DFT results

Calculations on an In atom (neighbours O at 2.04, 2.07, 2.14, 2.16 and 2.23 Å; nearest metal Ga at 2.98 Å) in amorphous InGaZnO4 with a low mass density of 4.75 g cm⁻³ (defect-free quenched configuration #8) with LAK ΔSCF on r2SCAN geometries (remark: not checked against measurements; a learned potential made the glass) yield an In 3d chemical shift in binding energy, referenced to the average of all In sites in the defect-free film of -0.14 eV.